Computed values

| Formula | Case | Functional | Remark | Result |
|---|---|---|---|---|
| H interstitial in 2:1:2 (In:Ga:Zn) amorphous In-Ga-Zn oxide | 161-atom sample no. 3 | HSE06 (relaxed in HSE06) + transition-state theory with r²SCAN prefactors | a learned potential made the glass; the activation energy is too high, to judge by measurements | log10 diffusion coefficient (cm²/s) of the defect with charge +1 at T = 100 °C -16.0; log10 diffusion coefficient (cm²/s) of the defect with charge +1 at T = 200 °C -13.1; log10 diffusion coefficient (cm²/s) of the defect with charge +1 at T = 300 °C -11.2 |
| vacant O site in amorphous In–Ga–Zn oxide (In:Ga:Zn = 3:1:2) | 168-atom sample no. 6 | HSE06 + transition-state theory with r²SCAN prefactors | a learned potential made the glass; not checked against measurements; corrected for the glass's own relaxation; a lower path may be missing | log10 diffusion coefficient (cm²/s) of the defect with charge +2 at T = 100 °C -20.9 |
| H interstitial in 4:1:1 (In:Sn:Zn) amorphous In-Sn-Zn oxide | mean over samples | r²SCAN + transition-state theory | a learned potential made the glass; the activation energy is too high, to judge by measurements on In-Ga-Zn oxides | log10 diffusion coefficient (cm²/s) of the defect with charge +1 at T = 100 °C -16.9; log10 diffusion coefficient (cm²/s) of the defect with charge +1 at T = 200 °C -13.6; log10 diffusion coefficient (cm²/s) of the defect with charge +1 at T = 300 °C -11.5; log10 diffusion coefficient (cm²/s) of the defect with charge +1 at T = 400 °C -10.0 |
| interstitial H in amorphous In-Sn-Zn oxide (In:Sn:Zn = 3:1:2) | mean over samples | HSE06 + transition-state theory with r²SCAN prefactors | a learned potential made the glass; the activation energy is too high, to judge by measurements on In-Ga-Zn oxides | log₁₀ D_eff (cm² s⁻¹) at 100 °C, accounting for trapping in charge state -1, with the Fermi level at the conduction-band minimum -16.7; log₁₀ D_eff (cm² s⁻¹) at 200 °C, accounting for trapping in charge state -1, with the Fermi level at the conduction-band minimum -13.6; log₁₀ D_eff (cm² s⁻¹) at 300 °C, accounting for trapping in charge state -1, with the Fermi level at the conduction-band minimum -11.6; log₁₀ D_eff (cm² s⁻¹) at 400 °C, accounting for trapping in charge state -1, with the Fermi level at the conduction-band minimum -10.1 |